Computed values

intermetallic Nb2VMo [P4/mmm] / MACE-MPA-0 (machine-learned potential) / Hill-averaged shear modulus GH: 36.37 GPa / Hill Young's modulus EH: 102.5 GPa / c11: 334.2 GPa / c12: 107.8 GPa / c13: 115.2 GPa / c33: 346.9 GPa
cerium cobalt silicide CeCoSi [P4/nmm], +1.5% [001] uniaxial strain / r²SCAN+rVV10 / magnetic moment: 0.41 μ_B/atom